Ge substituting for Si in Co3NiSi8 in Pm-3m (1 in 16) was studied in DFT (PBEsol), where its density of states N(E) averaged over approximately E_F ± 0.4 eV equals 0.274 states/eV per atom.
Within WC+SOC, W substituting for Mo (site 2 of 2) in NbMo2TiN4 in P2/m (25% W) is found to have a density of states N(E) averaged over approximately E_F ± 0.4 eV of 0.343 states/eV per atom.
Nb substituting for Zr in α-Zr in P63/mmc (1 in 36) was studied in DFT-LDA, where its density of states N(E) averaged over approximately E_F ± 0.4 eV equals 1.259 states/eV per atom.
A neutral nitrogen vacancy in B1 ZrN (supercell of 32 atoms) was studied in PBEsol+D3(BJ)-ATM, where its density of states N(E) averaged over approximately E_F ± 0.4 eV equals 0.344 states/eV per atom.
In substituting for Cu in CuTi2S4 in I41/amd (1 in 4) was studied in r2SCAN meta-GGA, where its density of states N(E) averaged over approximately E_F ± 0.4 eV equals 0.550 states/eV per atom.
Within r2SCAN meta-GGA, a substitutional cadmium impurity at the indium site (site 3 of 4) in ordered In0.8Ga0.2Sb in Cm, #8 (1-in-12 replacement) (remark: doubtful) is found to have a density of states N(E) averaged over approximately E_F ± 0.4 eV of 0.134 states/eV per atom.
A substitutional nitrogen impurity at the oxygen site in Zr3O in R-3c, #167 (1-in-8 replacement) was studied in DFT (PBEsol), where its density of states N(E) averaged over approximately E_F ± 0.4 eV equals 0.625 states/eV per atom.
A neutral nickel vacancy in CoNiSi4 in P-1, #2 (supercell of 36 atoms) was studied in r2SCAN meta-GGA, where its density of states N(E) averaged over approximately E_F ± 0.4 eV equals 0.183 states/eV per atom.